crystal  space group  method  result
NbRh8  No. 139  r2SCAN meta-GGA  smallest rhodium–rhodium separation d_min 2.68 Å; dNN(Nb–Rh) 2.69 Å
Cs3CaCd2F9  No. 164  r2SCAN meta-GGA  dNN(Cd–F) 2.24 Å; dNN(Ca–F) 2.25 Å; dNN(Cs–F) 3.15 Å
K2TcI2Br4  No. 12  r2SCAN+rVV10  dNN(Tc–Br) 2.52 Å; dNN(Tc–I) 2.74 Å; dNN(K–Br) 3.39 Å
La2Pd4Pt3  Fmmm  r2SCAN meta-GGA  smallest platinum–platinum separation d_min 2.65 Å; smallest palladium–palladium separation d_min 2.67 Å; dNN(La–Pd) 3.08 Å
Li2UZrO6  R3  r2SCAN meta-GGA  dNN(Li–O) 1.98 Å; dNN(U–O) 2.07 Å; dNN(Zr–O) 2.08 Å
CrRh6Ir  P4/mmm  r2SCAN meta-GGA  dNN(Cr–Rh) 2.68 Å; dNN(Rh–Ir) 2.68 Å; smallest rhodium–rhodium separation d_min 2.68 Å
Sc9ZrAl2  No. 123  r2SCAN meta-GGA  smallest scandium–scandium separation d_min 3.12 Å; dNN(Sc–Al) 3.15 Å; dNN(Sc–Zr) 3.18 Å
CsKCeF6  P-31c  r2SCAN meta-GGA  dNN(Ce–F) 2.17 Å; dNN(K–F) 2.66 Å; dNN(Cs–F) 3.03 Å
TiIrBi  No. 216  r2SCAN meta-GGA  dNN(Ir–Bi) 2.71 Å; dNN(Ti–Ir) 2.71 Å
Fe3Ir2Pd  No. 123  r2SCAN meta-GGA  dNN(Fe–Ir) 2.57 Å; dNN(Fe–Pd) 2.68 Å
Cr3MnRh12  No. 123  r2SCAN meta-GGA  dNN(Cr–Rh) 2.66 Å; smallest rhodium–rhodium separation d_min 2.67 Å; dNN(Mn–Rh) 2.68 Å
La2CoAuC  No. 123  r2SCAN meta-GGA  dNN(Co–C) 1.83 Å; dNN(La–C) 2.69 Å; dNN(La–Au) 3.25 Å